Task: estimate the PBE+D3(BJ) result for Ti2Se3Te [P3m1].
Answer: mean atomic volume 22.2 A^3/atom

Task: estimate the PBE+D3(BJ) result for a neutral silver-site vacancy in AgSbBr4 [P2/m, no. 10] (calculated in a cell of 24 atoms).
Answer: calculated width of the largest electronic gap close to EF 1.443 eV and calculated E_gap (HOMO-LUMO) 0.082 eV

Q: What does GLLB-SC give for B1 BaTe?
A: The calculated direct gap Eg,dir is 3.424 eV.

Task: estimate the DFT-PBEsol result for Sc3S2N [Immm, no. 71].
Answer: formation energy per atom -2.02 eV atom⁻¹

Q: What does DFT-PBEsol give for a neutral yttrium interstitial in LaYO3 [P2/m, no. 10] (calculated in a cell of 30 atoms) (remark: doubtful: the moment doesn't fit the electron count, so bands are partly filled on this k-mesh)?
A: The total magnetization of the cell is 1.111 Bohr magnetons and the largest atomic spin magnetic moment is 0.464 Bohr magnetons.

Q: What does DFT-r2SCAN give for GaAlO3 [R32, no. 155]?
A: The mean atomic volume is 9.1 A^3/atom.

Task: estimate the PET-OMat-S+D3(BJ) (machine-learned potential) result for TiSnS4 [Imma, no. 74].
Answer: B0 46 GPa

Q: What does DFT-PBEsol give for a neutral hafnium-site vacancy in HfTi2NbN4 [P3m1, no. 156] (calculated in a cell of 32 atoms)?
A: The DOS within ~0.4 eV of EF is 0.305 states/eV per atom.

Task: estimate the DFT-PBEsol result for a bismuth-on-thallium substitution in Zr3Tl [Pm-3n, no. 223] (site fraction 1/8).
Answer: unit cell dimension a 5.591 Å, average of the 12 shortest interatomic distances from the doping site 3.133 Å and per-atom volume change ΔV/V0 0.342 %

Task: estimate the r²SCAN+SOC result for a (100)-oriented slab of ThAgPO (approximately 8 Å thick, indexed in the ordered unit cell, with Sn on the outermost Th sites).
Answer: DOS within ~0.2 eV of EF 0.554 states/eV per atom

Q: What does DFT-HSE06 give for a nanosheet of BiSb5Se9?
A: The calculated bandgap energy is 1.02 eV.

Task: estimate the DFT-PBEsol result for a neutral aluminum-site vacancy (site 2 of 3) in GaAl3O6 [R3, no. 146] (calculated in a cell of 40 atoms).
Answer: total magnetization of the cell 3 Bohr magnetons and largest atomic spin magnetic moment 0.341 Bohr magnetons